crystal & space group & case & functional & remark & result & experiment \\
\hline
ordered Sn0.4Ge0.6S & #71 & - & PBEsol & - & average volume per atom 20.9 A^3/atom & - \\
Cu2CoSnS4 & #42 & under uniaxial strain of -3% in the [010] direction & PBEsol & - & net spin moment 0.00 Bohr magnetons per atom & - \\
AgInSeTe & #160 & - & TM & doubtful & Fermi velocity averaged over the Fermi surface 3.363 10⁵ m/s & - \\
ordered Cd0.5Zn0.5S & #115 & +0.8% (110) biaxial strain & PET-OMat-S (machine-learned potential) & - & strain energy 0.586 meV per atom; avg. in-plane stress (+ = tension) 0.522 GPa & - \\
Ge2HgS2Te & #164 & P = 3 GPa & r2SCAN & - & average volume per atom 21.4 A^3/atom & - \\
CaCuAuGeS4 & #5 & - & PBEsol & - & calculated smallest valence-to-conduction band gap at the same k-point 0.598 eV & - \\
C3H12GaN & #160 & P = 8 GPa & r2SCAN+D4 & - & calculated smallest valence-to-conduction band gap at the same k-point 6.022 eV & - \\
Ruddlesden-Popper Ba2SnO4 & - & sheared by +3% between the [110] and [001] axes & r2SCAN & - & strain energy 2.042 meV per atom; shearing stress 1.316 GPa & - \\
Nb5Te2 & I4/mmm & +1% biaxial strain in the (001) plane & rev-vdW-DF2 & doubtful & strain energy 2.634 meV per atom & - \\
CaPb4Te2Se3 & #8 & - & HSE06 & - & average volume per atom 31.1 A^3/atom & - \\
CuAlSTe & #1 & - & r2SCAN & - & ρ_calc 4.585 g/cc; average nearest-neighbor distance ⟨dNN⟩ 2.362 Å; lattice parameter a 6.888 Å; lattice parameter b 6.897 Å; unit cell dimension c 8.090 Å & - \\
B2Al4N3As3 & #156 & - & PET-OMat-S (machine-learned potential) & - & ΔHf -0.29 eV/atom & - \\
HfCr4Zn3 & #123 & - & r2SCAN & not the ground state & C13 83.53 GPa; C33 109.8 GPa; C44 88.08 GPa; maximum site-projected spin moment 3.573 μB; Poisson's ratio (Hill) 0.262; longitudinal acoustic velocity (polycrystalline average) 4.707 km/s & - \\
hexagonal InGaO3 & - & - & DD-r2SCANH & - & calculated band gap 4.14 eV & InGaO3 (β-Ga2O3 type, C2/m): band gap = 3.3 eV (approximate) \\
Ag2HgSnSe4 & Pmn21 & +2% uniaxial strain along [001] & r2SCAN & - & strain energy 1.912 meV per atom; σ_uniaxial (tensile > 0) 1.112 GPa & - \\
V2Ir & #139 & - & LDA & - & density of states within about 0.2 eV of the Fermi energy 1.148 states/eV per atom; Fermi velocity averaged over the Fermi surface 3.420 10⁵ m/s; Hill shear modulus 97.80 GPa; E_VRH 263.1 GPa; C11 395.6 GPa; C12 250.4 GPa & - \\
Si2Ge & #194 & - & PBEsol & - & average volume per atom 15.9 A^3/atom & - \\
Li2Si3O7 & Pbcm & - & HSE06 & doubtful & hole effective mass mh* harmonically averaged over directions 4.340 m_e & - \\
Ba2InGaO5 & #8 & +1% (001) biaxial strain & r2SCAN & - & CBM effective mass 0.34 m_e & - \\
NbPt2SSe5 & #156 & - & rev-vdW-DF2 & - & ΔHf -0.52 eV/atom & - \\
InGa6N7 & R3m & -1.5% uniaxial strain along [1-100] & r2SCAN & - & average volume per atom 11.9 A^3/atom & - \\
Y2CoWO6 & R-3 & spins alternating (10-11) planes & r2SCAN & - & net spin moment 0.10 Bohr magnetons per atom & - \\
Au3Cd2AsO6 & #12 & - & r2SCAN+D3(BJ) & - & average volume per atom 13.9 A^3/atom & - \\
Co2Ag2Ir3 & #8 & - & PBEsol & - & average volume per atom 13.8 A^3/atom & - \\
Sr3As2O4Te2 & #166 & - & HISS+SOC & - & calculated smallest valence-to-conduction band gap at the same k-point 2.335 eV & - \\
ordered Sn0.25Ge0.75S & #47 & - & r2SCAN & - & spectral reflectance at 589 nm 58.54 %; 589 nm refractive index 5.184; extinction coefficient at 589 nm 3.430; 193 nm refractive index 0.897; extinction coefficient at 193 nm 1.785 & - \\
Ir7Sn & #225 & - & LAK & - & calculated band gap 0.00 eV & - \\
Ba6SbP5 & P31m & - & PBEsol & doubtful: two programs disagree under PBEsol & hole effective mass mh* harmonically averaged over directions 0.550 m_e & - \\
CsCuF6 & #148 & - & PBEsol & - & ΔHf -1.47 eV/atom & - \\
W2IrAg & #25 & P = 4 GPa & PBEsol & - & average volume per atom 15.0 A^3/atom & - \\
ordered Al2S2Se0.5Te0.5 & #12 & in the Ga4S4SeTe lattice & PBEsol & - & density of states within about 0.2 eV of the Fermi energy 0.207 states/eV per atom & - \\
CoIn8 & P-62m & -0.75% biaxial strain in the (0001) plane & PBEsol & - & average volume per atom 22.7 A^3/atom & - \\